Calculated properties

crystal, space group, system, functional, result
AuSn2Sb, R-3m, -, AM05, density of states within about 0.2 eV of the Fermi level 0.473 states/eV per atom; mean Fermi velocity 9.289 10⁵ m/s
trigonal Mg-Y-Lu-In compound Mg2Y2LuIn, P-3m1, (0001)-plane biaxial strain: +1.5%, BLYP, "density of states within about 0.2 eV of the Fermi level 0.871 states/eV per atom; energy relative to the unstrained cell 4.178 meV/atom; mean in-plane stress, positive in tension 1.619 GPa"
rhombohedral Ti6CSb, R-3, -, optB88-vdW, density of states within about 0.2 eV of the Fermi level 0.706 states/eV per atom
monoclinic Al5N3As2, Cm, -, r2SCAN, density of states within about 0.2 eV of the Fermi level 0.027 states/eV per atom
cubic ordered Hf0.5Zr0.5Mn2, F-43m, "ε_[110] = +1%, uniaxial", AM05, density of states within about 0.2 eV of the Fermi level 1.097 states/eV per atom; spin polarisation near the Fermi level 37.06 %; largest spin moment on one atom 0.868 μB
rhombohedral La-Ni-Cu compound LaNiCu2, R3m, -, HSE06, density of states within about 0.2 eV of the Fermi level 0.400 states/eV per atom; mean Fermi velocity 4.975 10⁵ m/s
orthorhombic Cu-Mo compound CuMo5, Cmmm, using the TiMo5 cell parameters, WC, density of states within about 0.2 eV of the Fermi level 1.244 states/eV per atom
tetragonal Ir-Pt-Ga compound Ir3PtGa4, P4/mmm, -, r2SCAN+SOC, density of states within about 0.2 eV of the Fermi level 0.214 states/eV per atom